With DFT (r2SCAN), we obtain for La8RhZn2 (C2/m, monoclinic) a plasma frequency of 2.28 eV, a rms Fermi velocity of 2.70 ×10⁵ m/s, a resistivity times mean free path of 27.7 ×10⁻¹⁶ Ω m², a lowest plasma frequency of 1.94 eV, a highest plasma frequency of 2.59 eV and a resistivity times mean free path along best axis of 21.5 ×10⁻¹⁶ Ω m².